Computed values

r2SCAN run on Ca2NbSnO6 (space group I4/m), at 2.5 GPa finished: volume = 12.5 Å³ per atom
PBE run on Cu2 Mg1 S4 Sn1 (space group I4̄, no. 82) finished: volume = 21.2 Å³ per atom